According to B2GP-PLYP-D3(BJ)//ωB97X-D3(BJ), the dissociation of an isolated SiHF2I molecule into SiF2I and H⁻ upon capture of a free electron (remark: not checked against measurements) has a 0 K thermochemical limit for the reaction of 3.36 eV.
At the CCSD(T)//ωB97X-D3(BJ) level, gas-phase abstraction from HfI4 by atomic hydrogen to form HfI3 and HI (remark: the same calculation in ωB97M-V missed its lab check on transition metals' reaction enthalpies; strong spin-orbit coupling is left out) shows an enthalpy of reaction at 298 K of 60.1 kJ mol⁻¹.
According to r²SCAN+rVV10, the reaction [C5H13O2Si]* + Ru(tmm)(CO)3 → [C5H13O2Si]Ru(tmm)(CO)2* + CO (Ru(tmm)(CO)3 = tricarbonyl(trimethylenemethane)ruthenium) at a full inhibitor layer of trimethoxy(propyl)silane (bound by Si(nPr)(OMe)3 + H* → SiC5H13O2* + CH4O; 2.0 per nm²), less one molecule per cell, on amorphous WO3 with 4.1 OH per nm² (a model of tungsten's native oxide) (1.46 nm² cell) (remark: an unconfirmed saddle; one patch of a glass that a learned potential made) has a reacting Ru···O separation at the transition state of 2.67 Å and a reacting Ru···C separation at the transition state of 2.75 Å.
At the PBEsol level, monoclinic (P21/c) Hf0.5Zr0.5O2 with Mg on 3.12% of the cation sites and compensating vacancies on 1.56% of the O sites (clamped to the polar phase's (001) plane at +1% biaxial strain, in its own lowest orientation, one quasi-random Zr16Hf15MgO63 cell) (remark: not checked against measurements) shows a shortest pseudocubic lattice parameter of 5.083 Å, an intermediate pseudocubic lattice parameter of 5.239 Å and a largest pseudocubic lattice parameter of 5.286 Å.
According to r²SCAN on r²SCAN+rVV10 geometries, a free-standing (001) film of 6 cation layers cut from polar orthorhombic (Pca21) HfO2 (polar axis c, with 1 H2O taken up on each face per 26 Å² cell, faces named by its polarization as cut) (remark: not checked against measurements) has a parent bulk phase energy with the monoclinic (P21/c) bulk set to zero of 61.7 meV per cation.
At the scalar-relativistic PBE0 level, the Br + Tl system (two neutral atoms in free space) (lowest-lying state found, classical elastic scattering, repulsive part of the interaction, vs. relative kinetic energy) (remark: not checked against measurements) shows a MTCS at 100 eV of 5.22 Å², a MTCS at 300 eV of 3.37 Å², a MTCS at 1000 eV of 1.93 Å² and a MTCS at 3000 eV of 1.05 Å².
At the RPBE on r²SCAN geometries level, one impact of a neutral 12 eV H atom on p(2×2) asymmetric-dimer model of clean Si(100) (incident along the normal, aimed at a point 0.1 Å from the middle of the widest gap between the top atoms, on a line that passes 2.00 Å from Si 1.4 Å below the top and 0.10 Å from Si 2.7 Å below the top, slab at 0 K, at the moment of the greatest force on the projectile) (remark: not checked against measurements; one trajectory, not a mean) shows a potential energy referenced to the undisturbed surface and a distant projectile of 11.39 eV.
According to ωB97M(2)//PBE0-D3(BJ), the gas-phase reaction Ti(C5Me5)(OMe)3 + H2O → Ti(C5Me5)(OH)(OMe)2 + MeOH (remark: not checked against measurements; the barrier from the reactants' complex may be much higher) has a ΔH‡ (298 K), one step, relative to separated reactants of 15.4 kJ mol⁻¹.
At the r²SCAN-D4/SMD//B3LYP-D4 with no outer waters level, the aqueous equilibrium [Cu(C2H7NO)(H2O)4]²⁺ + C2H7NO ⇌ [Cu(C2H7NO)2(H2O)2]²⁺ + 2 H2O (ligand, in any protonation state: ethanolamine) (remark: the same calculation in ωB97M-V/SMD missed its lab check; the method's mean absolute error on like measurements is 8.8 log units) shows a log K for binding at 25 °C of 8.6.
At the unimolecular rate theory on CCSD(T)//PBE0-D3(BJ) level, gaseous Ir(MeCp)(chd) (10 Pa in 100 Pa of N2, chd: 1,3-cyclohexadiene) (remark: the same calculation in ωB97M-V missed its lab check on main-group rates; faster routes may be missing) shows a log k upper limit (base 10, k in s⁻¹) for total one-step unimolecular decomposition at 100 °C of -31.9, a log k upper limit (base 10, k in s⁻¹) for total one-step unimolecular decomposition at 200 °C of -21.0, a log k upper limit (base 10, k in s⁻¹) for total one-step unimolecular decomposition at 300 °C of -13.8, a log k upper limit (base 10, k in s⁻¹) for total one-step unimolecular decomposition at 400 °C of -8.8 and a temperature at which the maximum estimate of the total one-step unimolecular dissociation rate reaches 0.01 s⁻¹ of 610 °C.
According to LAK on r²SCAN geometries, an O atom (bonded to 1 In, 1 Ga and 2 Zn at 1.90 to 2.12 Å) in a-InGaZnO (In:Ga:Zn = 5:1:6) (melt-quench model no. 2, without defects) (remark: such values missed their lab check; a learned potential made the glass) has a nuclear quadrupole coupling constant C_Q of ¹⁷O of -1.12 MHz.
At the r²SCAN+rVV10 level, cation–anion codoped Pca2₁ ZrO2 (Gd on 12.5% of cation sites, F on 6.25% of anion sites) (fully relaxed, single Zr28Gd4O60F4 SQS) (remark: not checked against measurements) shows an ε_∞ (mean) of 4.82.